First-principles data

| Formula | Symmetry | Case | Theory | Result |
|---|---|---|---|---|
| tetragonal ordered NaMgSb0.5As0.5 | #99 | SL with (m, n) = (1, 1) | PET-OMat-S (machine-learned potential) | bulk modulus 30 GPa |
| orthorhombic Ru4NiPdAl4 | #38 | uniaxial strain ∥ [001]: -1.5% | MACE-MPA-0 (machine-learned potential) | energy relative to the unstrained cell 1.326 meV/atom; uniaxial stress, positive in tension -2.095 GPa |
| CsKNa2Te2 | P4mm | - | PET-OMAD-S+D3(BJ) (machine-learned potential) | energy of formation -1.02 eV/atom |
| Lu2C3N6 | C2/m | - | PET-MAD-S 1.6 (machine-learned potential) | bulk modulus 107 GPa |